Compound; System; Functional; Remark; Result
bare, unpassivated (110) GaAs; C atom (bonded to O and 2 C, and to As of the surface) of intact adsorbed hexafluoroacetylacetone (enol), adsorbed at a surface density of 0.74 × 10¹⁴ per cm²; HSE06 ΔSCF on r2SCAN+rVV10 geometries; not checked against measurements; relative C 1s binding energy (zero at C bonded to O and 2 C in Hhfac vapour, 1.31, 1.36 and 1.52 Å from the neighbouring heavy atoms) -2.81 eV
O vacancy near the interface of SiO2 on relaxed Si0.25Ge0.75(001); 5.4 Å into the amorphous SiO2 from interface 1, total charge 0, reaction: Si-Si + H2 → Si-H + H-Si; r2SCAN+rVV10; "one path at one site in one model; may include a change elsewhere in the stack; not checked against measurements"; "Ea,fwd 2.14 eV; backward barrier 3.18 eV; energy of reaction (final minus initial state) -1.04 eV"
hydroxylated monoclinic ZrO2(-111), with 4.5 bridging OH per nm²; Si atom (bonded to H and 3 C) of intact adsorbed SiHMe3, coverage 0.75 per nm²; r2SCAN on r2SCAN+rVV10 geometries; -; "ground-state QTAIM charge of Si 2.76 e; Bader charge of Si with the core hole (hole charge included) 1.82 e; adsorbate Bader electron gain in the core-hole state (overstates charge transfer) 0.10"
bare GaN(10-10); Mo atom (bonded to 6 C, and to Ga of the surface) of intact adsorbed Mo(CO)6, coverage 1.01 per nm²; r2SCAN ΔSCF on r2SCAN+rVV10 geometries; "its lab check passed, but had no case like this; its calibration, in a metal, may not carry over; less sure for a transition metal in a compound"; Mo 3d5/2 core ionization energy (relative to the vacuum level of the surface with no adsorbate, calibrated using one experimental peak) 233.96 eV